Calculated properties

| Compound | Space group | Method | n-type doping limit (E_CBM − EF) [eV] | p-type doping limit relative to the valence band maximum [eV] |
|---|---|---|---|---|
| Bi2Mg4O9 | P-3c1 | the study of doping limits (r2SCAN, against HSE06's band edges) | -0.60 | 1.41 |
| Cu₂ZnGeSe₂S₂ | Pmn2₁ | the study of doping limits (r2SCAN, against HSE06's band edges) | 0.734 | 0.13 |